Relaxed structures from a DFT study of an In vacancy near the interface of Al2O3 on In0.5Ga0.5As(110)

They can include metastable forms and reference structures, such as a clean host or a free molecule. Learned potentials proposed many of the starting structures, and made any amorphous part.

A periodic cell (Al60As54Ga30H4In23O90, charge +3), relaxed in r2SCAN:
261
Lattice="11.849 0 0 0 12.4576 0 0.4713 -0.3127 30.4117" pbc="T T T"
As 1.691 4.146 0.226
As 1.712 8.219 0.166
As 7.332 8.257 0.178
As 1.72 12.439 0.277
As 7.812 4.125 0.41
Ga 3.152 6.177 0.504
Ga 8.876 6.438 0.55
Ga 9.087 1.887 0.58
Ga 8.924 10.031 0.679
Ga 2.833 10.299 0.729
Ga 2.845 2.105 0.827
As 7.739 12.283 0.802
H 8.582 12.3 2.062
In 0.257 4.087 2.408
As 10.496 6.199 2.427
In 0.3 8.26 2.353
In 0.256 12.35 2.443
In 6.153 4.149 2.479
In 6.06 8.198 2.466
As 10.534 2.002 2.568
As 4.452 6.13 2.632
As 4.479 10.282 2.583
As 10.483 10.264 2.575
In 5.921 -0.028 2.729
As 4.484 2.123 2.666
Ga 8.826 6.214 4.161
As 1.796 8.182 4.537
Ga 9.164 2.064 4.618
As 7.735 4.106 4.645
As 7.678 8.291 4.606
Ga 9.083 10.36 4.589
As 1.783 12.354 4.605
As 7.72 -0.003 4.695
Ga 3.123 1.985 4.742
As 1.665 4.035 4.735
Ga 3.141 6.099 4.702
Ga 3.159 10.292 4.652
In 0.236 -0.029 6.699
As 10.589 2.159 6.719
In 6.103 4.109 6.727
As 0.142 4.261 6.692
As 4.484 6.145 6.74
In 6.079 8.204 6.699
In 0.421 8.6 6.663
As 4.526 10.309 6.706
As 10.376 10.366 6.702
In 6.137 -0.069 6.778
As 4.534 2.003 6.759
As 1.658 4.021 8.655
As 7.748 0 8.82
Ga 3.119 1.963 8.785
Ga 9.158 2.067 8.842
As 7.693 4.079 8.818
Ga 3.078 6.117 8.751
As 1.749 8.216 8.828
As 7.703 8.276 8.762
Ga 3.162 10.305 8.772
Ga 9.083 10.369 8.833
As 1.762 12.354 8.803
Ga 8.784 6.185 9.296
As 4.451 6.122 10.793
As 4.537 10.33 10.789
In 0.179 -0.052 10.908
In 6.091 -0.008 10.9
As 4.428 2.017 10.884
As 10.4 2.005 10.943
In 12 4.046 10.877
In 6.058 4.059 10.945
In 6.051 8.207 10.873
In 11.988 8.294 10.927
As 10.39 10.351 10.879
As 10.446 6.165 11.016
As 1.783 4.082 12.924
Ga 3.132 6.156 12.888
As 1.798 8.251 12.924
Ga 3.194 10.319 12.871
Ga 8.905 10.348 12.879
As 1.791 -0.099 12.95
As 7.592 -0.014 13.021
Ga 3.131 1.995 13.038
Ga 8.988 2.018 13.032
As 7.614 4.095 13.041
As 7.619 8.212 12.958
Ga 8.99 6.156 13.079
In 11.858 -0.131 14.888
As 10.263 10.279 14.863
As 4.595 10.382 14.867
As 10.463 2.028 15.005
In 12.048 4.08 15.039
As 4.392 6.152 14.985
As 10.453 6.162 15.048
In 11.951 8.326 14.955
In 6.006 8.204 15.067
As 4.457 2 15.158
In 6.016 4.078 15.181
In 6.221 -0.007 15.323
Ga 2.614 6.456 16.695
Ga 3.034 10.325 16.732
As 1.626 -0.086 16.91
Ga 8.9 10.253 16.934
Ga 2.793 2.044 17.028
As 7.937 3.809 17.004
Ga 9.015 6.008 17.055
As 1.398 8.502 17.141
As 7.571 8.055 17.171
As 1.503 4.267 17.304
As 7.799 -0.032 17.429
Ga 9.635 1.716 17.37
H 4.021 10.456 17.955
H 7.138 3.98 18.279
O 3.579 6.636 18.329
O 10.313 9.991 18.278
O 10.84 2.833 18.454
O 3.386 1.451 18.885
O 9.963 5.549 18.855
O 10.462 0.504 18.992
O 4.976 4.061 19.136
Al 11.341 4.455 19.116
Al 10.957 11.349 19.201
Al 2.091 0.134 19.286
Al 3.792 5.282 19.409
Al 3.844 7.843 19.587
Al 7.016 8.443 19.62
O 5.144 9.022 19.573
Al 9.72 9.1 19.717
O 8.03 9.872 19.676
O 0.769 11.185 19.714
O 8.738 7.658 19.855
Al 11.164 1.832 19.968
Al 4.013 2.679 19.986
O 6.246 11.559 20.065
O 2.76 4.082 20.222
O 3.177 11.27 20.233
O 1.094 1.358 20.265
Al 8.976 6.028 20.253
O 2.267 8.359 20.339
Al 4.835 10.607 20.332
O 5.916 2.288 20.415
Al 6.232 4.004 20.403
O 0.679 5.686 20.394
O 7.331 5.38 20.532
O 4.505 6.498 20.532
Al 1.855 10.104 20.528
O 10.917 3.602 20.742
O 11.256 8.536 20.66
Al 6.292 0.665 20.766
O 10.051 10.753 20.753
Al 8.071 11.19 20.768
Al 0.758 7.385 20.887
O 8.027 0.518 21.099
O 6.682 7.942 21.39
Al 1.646 4.608 21.491
Al 5.924 6.315 21.612
O 10.648 1.175 21.672
O 3.533 2.139 21.668
Al 1.845 1.777 21.794
O 5.432 4.492 21.923
O 9.801 5.933 21.865
Al 11.148 9.952 21.974
O 5.218 0.4 22.085
O 1.156 9.966 22.145
O 4.952 10.175 22.103
Al 8.989 1.399 22.226
Al 10.177 4.199 22.239
O 7.734 10.476 22.398
O 1.125 3.193 22.519
Al 6.431 9.244 22.55
O 8.718 3.135 22.605
O 2.605 5.438 22.713
O 0.543 7.072 22.698
Al 11.45 0.413 23.05
O 1.398 0.494 22.957
Al 4.8 1.969 22.992
Al 10.601 7.154 22.992
O 5.178 6.593 23.178
O 10.393 8.88 23.18
Al 4.735 11.593 23.241
Al 4.306 5.025 23.341
O 11.007 11.239 23.303
O 8.907 0.431 23.71
O 11.11 4.384 23.709
Al 1.932 9.659 23.706
O 2.862 8.179 23.829
O 6.428 1.961 23.889
Al 1.938 6.616 23.906
O 4.249 3.41 24.044
Al 7.927 11.377 23.952
Al 7.57 3.3 24.108
O 3.177 10.891 24.127
O 4.072 0.738 24.174
O 6.107 8.737 24.187
O 6.226 11.676 24.207
Al 0.441 2.99 24.285
O 11.156 1.554 24.357
Al 4.501 7.651 24.404
Al 2.326 0.56 24.482
O 10.095 6.708 24.613
Al 10.688 10.036 24.605
O 6.889 4.745 24.665
O 3.579 6.024 24.915
O 0.668 9.677 24.914
O 2.032 2.231 24.977
O 8.837 10.268 24.967
Al 9.488 1.275 25.218
Al 11.201 5.334 25.244
Al 5.989 0.679 25.261
O 8.797 2.914 25.35
O 0.881 6.386 25.384
Al 3.679 2.776 25.576
O 12.045 3.833 25.846
Al 6.525 8.508 25.901
O 2.028 -0.212 26.032
O 7.691 0.465 25.965
Al 3.295 11.005 25.959
O 7.49 7.007 26.075
Al 9.24 7.024 26.14
O 4.793 8.179 26.136
Al 6.817 5.308 26.294
O 4.889 11.442 26.337
O 5.009 1.803 26.354
O 10.749 10.316 26.396
Al 3.767 5.606 26.641
O 2.981 3.98 26.737
O 10.172 5.644 26.752
O 2.494 9.7 26.832
Al 0.638 9.937 26.764
Al 8.946 10.093 26.787
O 10.065 1.402 26.876
O 7.103 9.808 26.946
Al 8.949 3.037 27.15
O 5.35 5.429 27.114
Al 1.167 6.8 27.126
Al 1.304 3.659 27.201
O 9.419 8.36 27.279
O 2.88 6.95 27.447
O 7.699 4.296 27.491
Al 3.712 8.558 27.525
O 12.137 8.26 27.586
Al 7.879 0.327 27.724
Al 5.718 10.717 27.713
Al 1.738 0.331 27.775
O 0.928 1.988 27.822
O 0.734 5.246 27.947
O 0.489 11.466 27.968
O 9.041 11.46 27.989
Al 4.937 1.198 28.088
Al 11.069 1.856 28.223
O 6.25 -0.138 28.32
O 3.354 0.576 28.257
O 8.007 1.977 28.28
O 10.367 3.495 28.322
Al 10.845 5.188 28.319
O 4.694 9.57 28.534
Al 10.644 8.243 28.587
Al 10.702 11.473 28.743
Al 6.904 3.305 28.839
O 5.392 2.542 29.078
O 10.492 6.587 29.334
O 10.686 0.707 29.497
O 10.563 9.8 29.477
H 4.736 5.85 29.816

A periodic cell (Al60As54Ga30H4In23O90, charge +2, net moment 1 μB), relaxed in r2SCAN:
261
Lattice="11.849 0 0 0 12.4576 0 0.4713 -0.3127 30.4117" pbc="T T T"
As 1.668 4.13 0.241
As 1.698 8.206 0.183
As 7.348 8.255 0.195
As 1.697 12.414 0.302
As 7.82 4.138 0.426
Ga 3.144 6.165 0.519
Ga 9.069 1.886 0.568
Ga 8.902 6.452 0.636
Ga 8.936 10.026 0.706
Ga 2.81 10.277 0.787
As 7.718 12.281 0.793
Ga 2.798 2.086 0.869
H 8.539 12.282 2.067
In 0.238 4.143 2.432
In 0.319 8.222 2.404
As 10.542 1.998 2.544
In 6.16 4.16 2.504
As 10.471 6.208 2.53
In 6.116 8.186 2.512
In 0.242 12.313 2.478
As 4.464 6.15 2.639
As 4.455 10.242 2.623
As 10.476 10.233 2.608
As 4.462 2.143 2.674
In 5.842 12.411 2.686
Ga 8.84 1.947 4.271
Ga 9.175 6.127 4.633
As 7.732 8.174 4.618
As 1.778 8.254 4.601
Ga 9.078 10.253 4.644
As 1.716 -0.039 4.66
Ga 3.052 2.05 4.728
As 7.74 4.075 4.663
As 1.671 4.171 4.733
Ga 3.165 6.208 4.718
Ga 3.107 10.337 4.695
As 7.634 12.331 4.679
In 11.853 0.171 6.672
As 0.134 3.924 6.689
In 6.083 4.058 6.724
As 10.59 6.053 6.723
As 4.536 6.173 6.744
In 6.132 8.246 6.696
In 0.201 8.287 6.672
As 4.514 10.32 6.715
As 10.416 10.372 6.703
In 6.057 -0.024 6.78
As 4.448 2.029 6.764
As 1.677 -0.021 8.728
As 1.663 4.157 8.659
Ga 3.1 6.229 8.738
Ga 3.101 10.364 8.741
Ga 3.043 2.034 8.805
As 7.705 4.074 8.797
Ga 9.143 6.115 8.816
As 7.747 8.187 8.754
As 1.738 8.293 8.771
Ga 9.089 10.278 8.784
As 7.667 12.344 8.84
Ga 8.817 1.969 9.247
As 4.459 6.153 10.79
In 6.09 8.21 10.82
As 4.496 10.306 10.766
In 0.178 -0.092 10.877
In 6.011 -0.033 10.936
As 4.419 2.048 10.874
In 6.064 4.089 10.915
In 11.99 4.111 10.86
As 10.409 6.177 10.918
In 12.011 8.262 10.88
As 10.385 10.322 10.855
As 10.434 2.004 11.015
As 1.791 -0.1 12.931
As 1.776 4.085 12.916
Ga 3.132 6.163 12.877
As 1.785 8.248 12.916
As 7.613 8.226 12.942
Ga 3.188 10.308 12.86
Ga 8.912 10.348 12.855
As 7.583 -0.013 13.015
Ga 3.126 2.002 13.021
As 7.611 4.108 13.027
Ga 8.996 6.171 12.985
Ga 8.971 2.028 13.074
In 11.865 -0.129 14.867
In 11.943 8.321 14.94
As 10.263 10.287 14.851
As 4.584 10.382 14.867
As 10.472 2.032 15.023
In 12.044 4.1 15.026
As 4.388 6.16 14.981
As 10.433 6.168 15
In 6.009 8.21 15.048
As 4.455 2.005 15.15
In 6.013 4.088 15.165
In 6.217 -0.008 15.317
Ga 2.612 6.463 16.689
Ga 3.021 10.321 16.729
As 1.618 -0.082 16.911
Ga 8.907 10.262 16.922
Ga 2.793 2.047 17.017
As 7.935 3.821 16.997
Ga 9.014 6.018 17.025
As 1.382 8.498 17.137
As 7.573 8.063 17.164
As 1.499 4.273 17.301
As 7.798 -0.028 17.429
Ga 9.63 1.723 17.367
H 3.997 10.441 17.964
H 7.143 3.999 18.276
O 3.577 6.643 18.327
O 10.318 9.997 18.276
O 10.834 2.836 18.46
O 3.389 1.456 18.886
O 9.967 5.552 18.852
O 10.465 0.506 19
O 4.974 4.067 19.134
Al 11.342 4.457 19.108
Al 10.964 11.353 19.198
Al 2.095 0.142 19.284
Al 3.787 5.287 19.405
Al 3.848 7.849 19.582
Al 7.024 8.446 19.614
O 5.15 9.028 19.572
Al 9.726 9.105 19.714
O 8.035 9.876 19.676
O 0.775 11.19 19.718
O 8.745 7.663 19.859
Al 11.168 1.836 19.969
Al 4.014 2.684 19.985
O 6.252 11.564 20.065
O 2.761 4.085 20.224
Al 8.983 6.032 20.249
O 3.183 11.278 20.238
O 1.099 1.363 20.268
O 2.275 8.367 20.341
Al 4.841 10.612 20.329
O 5.922 2.295 20.408
Al 6.234 4.011 20.395
O 0.688 5.697 20.399
O 7.334 5.386 20.53
O 4.507 6.502 20.528
Al 1.863 10.111 20.53
O 10.929 3.61 20.746
O 11.265 8.544 20.659
Al 6.299 0.672 20.762
O 10.056 10.757 20.753
Al 8.079 11.195 20.765
Al 0.766 7.394 20.89
O 8.033 0.524 21.1
O 6.685 7.946 21.387
Al 1.647 4.613 21.492
Al 5.927 6.32 21.607
O 10.654 1.183 21.676
O 3.539 2.144 21.67
Al 1.851 1.783 21.796
O 5.435 4.496 21.919
O 9.806 5.938 21.868
Al 11.155 9.956 21.972
O 5.229 0.408 22.084
O 1.164 9.971 22.147
O 4.959 10.181 22.102
Al 8.995 1.405 22.228
Al 10.186 4.205 22.243
O 7.741 10.48 22.395
O 1.129 3.197 22.523
Al 6.437 9.249 22.546
O 8.725 3.14 22.607
O 2.608 5.442 22.715
O 0.549 7.079 22.703
O 1.404 0.498 22.96
Al 4.808 1.973 22.995
Al 10.606 7.156 22.998
Al 11.456 0.419 23.052
O 5.182 6.595 23.175
O 10.399 8.884 23.178
Al 4.742 11.6 23.239
Al 4.309 5.028 23.338
O 11.014 11.243 23.301
O 8.914 0.436 23.711
O 11.116 4.392 23.715
Al 1.941 9.664 23.708
O 2.87 8.182 23.826
O 6.433 1.965 23.894
Al 1.943 6.62 23.911
Al 7.936 11.38 23.95
O 4.255 3.415 24.046
Al 7.577 3.303 24.11
O 3.187 10.893 24.13
O 4.076 0.739 24.168
O 6.116 8.739 24.183
O 6.236 11.68 24.202
Al 0.447 2.996 24.291
O 11.162 1.56 24.359
Al 4.508 7.653 24.402
Al 2.332 0.567 24.486
O 10.104 6.715 24.622
Al 10.696 10.039 24.602
O 6.903 4.753 24.662
O 3.583 6.029 24.913
O 0.676 9.68 24.913
O 2.04 2.238 24.975
O 8.845 10.272 24.964
Al 9.492 1.279 25.222
Al 5.99 0.674 25.27
Al 11.21 5.34 25.256
O 8.805 2.919 25.35
O 0.889 6.394 25.391
Al 3.683 2.786 25.58
O 12.056 3.838 25.853
Al 6.534 8.514 25.899
O 2.04 -0.204 26.037
O 7.7 0.471 25.966
Al 3.307 11.015 25.963
O 7.502 7.015 26.077
O 4.8 8.182 26.13
Al 9.252 7.033 26.154
Al 6.83 5.314 26.292
O 4.904 11.46 26.327
O 5.008 1.807 26.351
O 10.757 10.32 26.388
Al 3.771 5.613 26.641
O 2.983 3.988 26.74
O 10.185 5.654 26.765
O 2.503 9.707 26.829
Al 0.643 9.942 26.767
Al 8.958 10.099 26.788
O 10.076 1.411 26.875
O 7.114 9.818 26.936
O 5.358 5.437 27.1
Al 1.172 6.809 27.137
Al 8.964 3.047 27.152
Al 1.308 3.667 27.217
O 9.43 8.369 27.29
O 2.887 6.958 27.443
O 7.713 4.306 27.49
Al 3.721 8.564 27.523
O 12.141 8.269 27.591
Al 7.893 0.337 27.727
Al 5.731 10.729 27.706
Al 1.748 0.331 27.79
O 0.938 1.989 27.824
O 0.738 5.256 27.954
O 0.493 11.469 27.965
O 9.053 11.467 27.985
Al 4.944 1.211 28.092
Al 11.078 1.86 28.226
O 6.261 -0.126 28.314
O 3.367 0.576 28.263
O 8.025 1.986 28.282
O 10.382 3.502 28.321
Al 10.85 5.201 28.343
O 4.712 9.577 28.512
Al 10.651 8.248 28.61
Al 6.927 3.318 28.849
Al 10.71 11.476 28.757
O 5.411 2.562 29.06
O 10.505 6.597 29.358
O 10.689 0.71 29.494
O 10.572 9.809 29.487
H 4.709 5.816 29.81

A periodic cell (Al60As54Ga30H4In23O90, charge +2, net moment 1 μB), relaxed in r2SCAN:
261
Lattice="11.849 0 0 0 12.4576 0 0.4713 -0.3127 30.4117" pbc="T T T"
As 1.674 4.158 0.241
As 1.698 8.245 0.173
As 7.344 8.269 0.187
As 1.701 -0.001 0.299
As 7.814 4.135 0.425
Ga 3.139 6.197 0.511
Ga 9.082 1.893 0.611
Ga 8.883 6.449 0.583
Ga 8.938 10.037 0.71
Ga 2.807 10.316 0.777
As 7.732 12.287 0.815
Ga 2.819 2.12 0.87
H 8.561 12.3 2.083
In 0.244 4.105 2.433
In 0.338 8.266 2.404
In 6.155 4.174 2.504
As 10.501 6.226 2.453
In 6.05 8.217 2.468
In 0.231 12.355 2.468
As 10.521 2.016 2.596
As 4.445 6.149 2.631
As 4.447 10.286 2.622
As 10.479 10.257 2.611
In 5.897 -0.027 2.745
As 4.479 2.142 2.683
Ga 8.889 6.264 4.254
Ga 9.141 2.077 4.649
As 1.728 8.198 4.632
As 7.66 8.318 4.605
Ga 9.075 10.379 4.644
As 1.768 12.366 4.62
As 7.699 0.011 4.7
As 1.664 4.067 4.743
As 7.748 4.145 4.658
Ga 3.114 6.159 4.694
Ga 3.102 10.276 4.696
Ga 3.101 2.003 4.757
In 11.843 8.023 6.632
As 10.582 2.129 6.724
In 6.094 4.129 6.724
As 0.127 4.273 6.699
As 4.464 6.154 6.739
In 6.064 8.208 6.698
As 4.509 10.312 6.716
As 10.408 10.291 6.705
In 0.203 12.362 6.701
In 6.115 -0.065 6.782
As 4.524 2.018 6.765
As 1.661 4.043 8.657
As 1.663 8.212 8.701
Ga 3.098 10.271 8.743
As 7.733 -0.004 8.821
Ga 3.1 1.971 8.784
Ga 9.143 2.06 8.822
As 7.697 4.09 8.809
Ga 3.044 6.17 8.755
As 7.689 8.286 8.763
Ga 9.086 10.373 8.786
As 1.749 12.356 8.794
Ga 8.806 6.203 9.254
As 4.445 6.129 10.786
As 4.501 10.317 10.764
In 12.012 -0.063 10.892
In 6.069 -0.027 10.885
As 4.426 2.018 10.88
As 10.393 2.004 10.93
In 6.053 4.067 10.924
In 11.991 4.051 10.861
In 6.042 8.213 10.865
In 0.175 8.289 10.862
As 10.386 10.331 10.854
As 10.449 6.177 11.003
As 1.786 -0.1 12.938
As 1.777 4.084 12.917
Ga 3.128 6.16 12.875
As 1.789 8.251 12.906
Ga 3.191 10.315 12.857
Ga 8.913 10.345 12.855
As 7.586 -0.021 13.005
Ga 3.126 1.996 13.024
Ga 8.982 2.016 13.009
As 7.61 4.096 13.028
As 7.616 8.214 12.951
Ga 8.99 6.158 13.054
In 11.859 -0.129 14.873
In 11.954 8.326 14.938
As 10.264 10.279 14.852
As 4.59 10.383 14.862
As 10.459 2.029 14.993
In 12.046 4.081 15.028
As 4.389 6.152 14.978
As 10.451 6.164 15.036
In 6.005 8.205 15.056
As 4.455 1.996 15.152
In 6.012 4.077 15.163
In 6.227 -0.01 15.309
Ga 2.614 6.456 16.687
Ga 3.033 10.325 16.728
As 1.617 -0.087 16.913
Ga 8.908 10.255 16.923
Ga 2.794 2.039 17.02
As 7.934 3.814 16.995
Ga 9.017 6.011 17.041
As 1.395 8.499 17.134
As 7.572 8.056 17.167
Ga 9.625 1.727 17.349
As 1.501 4.265 17.302
As 7.802 -0.032 17.426
H 4.015 10.457 17.957
H 7.146 3.98 18.279
O 3.579 6.633 18.326
O 10.319 9.987 18.276
O 10.834 2.825 18.453
O 3.39 1.447 18.888
O 9.967 5.543 18.854
O 10.462 0.496 19.003
O 4.976 4.057 19.135
Al 11.342 4.446 19.106
Al 10.965 11.345 19.197
Al 2.094 0.133 19.285
Al 3.789 5.278 19.403
Al 3.848 7.84 19.581
Al 7.024 8.438 19.614
O 5.149 9.02 19.571
Al 9.726 9.097 19.715
O 8.035 9.868 19.676
O 0.775 11.18 19.719
O 8.746 7.655 19.86
Al 11.164 1.825 19.966
Al 4.015 2.675 19.987
O 6.252 11.556 20.066
O 2.764 4.077 20.224
O 3.183 11.268 20.236
O 1.097 1.355 20.268
Al 8.983 6.024 20.251
O 2.275 8.357 20.34
Al 4.841 10.604 20.329
O 5.922 2.286 20.412
Al 6.235 4.002 20.398
O 0.688 5.686 20.399
O 7.335 5.378 20.531
O 4.508 6.493 20.527
Al 1.864 10.102 20.53
O 10.923 3.6 20.741
O 11.266 8.535 20.659
Al 6.298 0.663 20.765
O 10.057 10.748 20.753
Al 8.079 11.187 20.765
Al 0.766 7.384 20.889
O 8.032 0.515 21.103
O 6.685 7.938 21.386
Al 1.649 4.605 21.492
Al 5.927 6.312 21.608
O 10.653 1.176 21.678
O 3.538 2.137 21.672
Al 1.849 1.776 21.796
O 5.436 4.489 21.92
O 9.807 5.929 21.868
Al 11.157 9.949 21.971
O 5.225 0.399 22.085
O 1.166 9.962 22.148
O 4.959 10.172 22.101
Al 8.995 1.397 22.23
Al 10.185 4.195 22.241
O 7.742 10.472 22.395
O 1.128 3.191 22.522
Al 6.438 9.242 22.546
O 8.724 3.132 22.608
O 2.609 5.434 22.715
O 0.55 7.07 22.701
O 1.404 0.493 22.962
Al 4.807 1.964 22.998
Al 10.608 7.15 22.995
Al 11.455 0.413 23.054
O 5.183 6.588 23.175
O 10.401 8.877 23.177
Al 4.741 11.59 23.24
Al 4.311 5.021 23.34
O 11.016 11.236 23.3
O 8.916 0.428 23.714
O 11.115 4.383 23.713
Al 1.943 9.657 23.709
O 2.87 8.175 23.826
O 6.433 1.955 23.894
Al 1.944 6.613 23.909
Al 7.936 11.373 23.949
O 4.256 3.408 24.047
Al 7.575 3.293 24.112
O 3.19 10.884 24.133
O 4.075 0.731 24.173
O 6.117 8.732 24.183
O 6.236 11.672 24.2
Al 0.447 2.99 24.291
O 11.163 1.552 24.363
Al 4.509 7.647 24.403
Al 2.33 0.564 24.488
O 10.103 6.709 24.617
Al 10.697 10.032 24.601
O 6.902 4.745 24.663
O 3.584 6.022 24.914
O 0.677 9.673 24.913
O 2.04 2.235 24.977
O 8.846 10.264 24.962
Al 9.492 1.271 25.226
Al 5.987 0.66 25.274
Al 11.208 5.334 25.251
O 8.804 2.911 25.352
O 0.888 6.388 25.388
Al 3.685 2.781 25.582
O 12.054 3.834 25.852
Al 6.534 8.509 25.899
O 2.035 -0.21 26.037
O 7.699 0.461 25.969
Al 3.308 11.014 25.965
O 7.502 7.009 26.076
Al 9.251 7.029 26.149
O 4.8 8.179 26.131
Al 6.829 5.309 26.292
O 4.908 11.463 26.325
O 5.011 1.805 26.353
O 10.758 10.32 26.386
Al 3.771 5.608 26.643
O 2.984 3.983 26.742
O 10.182 5.648 26.758
O 2.504 9.706 26.83
Al 0.644 9.942 26.765
Al 8.959 10.098 26.786
O 10.074 1.405 26.881
O 7.114 9.815 26.935
O 5.358 5.433 27.102
Al 1.171 6.806 27.132
Al 8.961 3.041 27.153
Al 1.307 3.661 27.215
O 9.431 8.366 27.284
O 2.885 6.955 27.443
O 7.711 4.302 27.491
Al 3.72 8.562 27.523
O 12.141 8.266 27.586
Al 7.894 0.332 27.73
Al 5.734 10.727 27.705
Al 1.745 0.328 27.794
O 0.934 1.986 27.827
O 0.738 5.252 27.95
O 0.492 11.465 27.97
O 9.054 11.462 27.99
Al 4.945 1.207 28.093
Al 11.074 1.856 28.235
O 6.261 -0.13 28.317
O 3.369 0.567 28.251
O 8.019 1.983 28.282
O 10.379 3.499 28.322
Al 10.849 5.195 28.332
O 4.713 9.576 28.509
Al 10.652 8.249 28.602
Al 6.922 3.314 28.849
Al 10.709 11.476 28.766
O 5.406 2.557 29.065
O 10.498 6.594 29.341
O 10.69 0.709 29.506
O 10.572 9.805 29.488
H 4.704 5.858 29.802
